{"formula": "Cs2NaCrCl6", "sg": "Fm-3m", "xc": "HSE06", "sizes of the largest moments within atomic spheres (Cr) [μB]": 2.77}
{"formula": "CaMg2AgIn4", "sg": "R-3m", "xc": "r²SCAN", "unscreened plasma energy of free electrons [eV]": 5.88, "least unscreened plasma energy over polarisations [eV]": 5.43, "lowest plasmon [eV]": 11.03, "plasmonic quality −ε1/ε2 at 633 nm": 1.3, "sunlight absorbed by an opaque piece [%]": 20, "daylight through a 10 nm film [%]": 24}
{"formula": "La6Ge2Te3S", "sg": "C2/m", "xc": "r2SCAN+rVV10", "field gradient Vzz (Ge) [×10²¹ V/m²]": 0.87, "field gradient's asymmetry (Ge)": 0.89, "quadrupole coupling size (Ge) [MHz]": 4.11, "highest NQR line (Ge) [MHz]": 0.639, "field gradient Vzz (S) [×10²¹ V/m²]": -0.86, "field gradient's asymmetry (S)": 0.26}
{"formula": "stannite Cu2CdSnSe4", "sg": "I-42m", "xc": "r²SCAN", "reflectance (450 nm) [%]": 25, "reflectance (550 nm) [%]": 25, "reflectance (633 nm) [%]": 25, "reflectance (650 nm) [%]": 25}
{"formula": "AgCoSe2", "sg": "C2/m", "xc": "r²SCAN", "electrons per atom (filled shells, Ag 4d)": 9.8, "band centre from the Fermi level (filled shells, Ag 4d) [eV]": -4.49, "electrons per atom (filled shells, Co 3d)": 7.7, "band centre from the Fermi level (filled shells, Co 3d) [eV]": -1.98, "electrons per atom (filled shells, Se 4p)": 4.5, "band centre from the Fermi level (filled shells, Se 4p) [eV]": -3.84}
{"formula": "Li5SbS4Cl2", "sg": "Amm2", "xc": "r2SCAN + spin-orbit coupling", "valence spin splitting [meV]": 0.00, "conduction spin splitting [meV]": 0.00}
{"formula": "PdAu", "sg": "C2/m", "xc": "r²SCAN", "resistivity times mean free path along worst axis [×10⁻¹⁶ Ω m²]": 13.9}
{"formula": "Ba3MnFe2O8", "sg": "P-3m1", "xc": "r2SCAN+U shifted to the HSE06 gap", "refractive index at long wavelengths": 2.33, "electronic permittivity": 5.42, "refractive index at 589 nm": 2.70, "birefringence at long wavelengths": 0.123, "birefringence at 589 nm": 0.142, "onset of direct absorption at 1 per μm [eV]": 2.60}
{"formula": "HgTcF6", "sg": "C2/m", "xc": "r2SCAN+rVV10", "volume [Å³/atom]": 14}
{"formula": "AmZnPO", "sg": "R-3m", "xc": "HSE06", "calculated band gap [eV]": 0.5}
{"formula": "BiAl2SbO8", "sg": "Cmmm", "xc": "r2SCAN + spin-orbit coupling", "valence spin splitting [meV]": 0.00, "valence spin splitting coefficient α [eV Å]": 0.00, "conduction spin splitting [meV]": 0.00, "conduction spin splitting coefficient α [eV Å]": 0.00}
{"formula": "VCu5Au6", "sg": "Immm", "xc": "r²SCAN", "states at Fermi level with spin-orbit coupling [per eV per atom]": 0.36}